* Ag2TeS [Cmc21], neutral Ag vacancy (next to 2 S), 32-atom cell, from the pure elements: PBEsol E_form 0.05 eV
* RuCo6Cu5 [Pm, monoclinic], neutral V_Cu defect (next to 5 Co and 7 Cu), 48-site supercell, all Δμ = 0 relative to the elemental phases: PET-OMat-S (machine-learned potential) E_form 1.27 eV
* Hg7Se3Te4 [Cm, monoclinic], neutral V_Hg defect (site 4 of 7), 42-site supercell, all Δμ = 0 relative to the elemental phases: HSE06 (remark: doubtful: it includes the strain energy of another functional's geometry) E_form 2.26 eV
* Fe5Co2Ni [Pm], neutral Fe vacancy (next to 6 Fe and 2 Ni), 32-atom cell, from the pure elements: PBEsol E_form 1.74 eV
* Ti2TaRuAl4 [Pmm2, orthorhombic], neutral V_Al defect (site 2 of 4), 32-site supercell, all Δμ = 0 relative to the elemental phases: PET-OMAD-S (machine-learned potential) E_form 2.43 eV
* TaMn2Si [Fm-3m, cubic], neutral V_Ta defect, 32-site supercell, all Δμ = 0 relative to the elemental phases: HSE06 (remark: doubtful: it includes the strain energy of another functional's geometry) E_form -3.25 eV
* RbCdInCl6 [P312, trigonal], neutral H_i defect, 27-site supercell, all Δμ = 0 relative to the elemental phases: MACE-MPA-0 (machine-learned potential) E_form 1.05 eV
* Sn2Ge3Si7 [Pm], neutral Ge-on-Si antisite (site 4 of 7), 24-atom cell, from the pure elements: HSE06 (remark: doubtful: it includes the strain energy of another functional's geometry) E_form -0.08 eV
* CrAl7 [Fm-3m, cubic], neutral Al_Cr defect, Al-rich environment, 32 atoms per supercell: HSE06 (remark: doubtful: it includes the strain energy of another functional's geometry) E_form 0.11 eV
* Ge2C [I4_1/amd, tetragonal], neutral Ge_i defect, C-rich environment, 30 atoms per supercell: r2SCAN+rVV10 (remark: doubtful: it includes the strain energy of another functional's geometry) E_form 1.87 eV
* Ba2PI [R-3m, rhombohedral], neutral P_I defect, 28-site supercell, all Δμ = 0 relative to the elemental phases: PBEsol E_form 4.12 eV
* Ba2Ag3In4Ga [P-4m2, tetragonal], neutral V_Ba defect, 30-site supercell, all Δμ = 0 relative to the elemental phases: r2SCAN+SOC (remark: doubtful: it includes the strain energy of another functional's geometry) E_form 3.35 eV